Simulation summary

PET-MAD-S 1.6 (machine-learned potential) predicts that Ca3Ga2As4 (C2/c) has a formation energy per atom of -1.03 eV atom⁻¹.
HSE06 predicts that 2H-Ag (applied [11-20]–[0001] shear of +1.5%) has a lowest optical phonon frequency at Γ (imaginary shown as negative) of 69.37 cm⁻¹.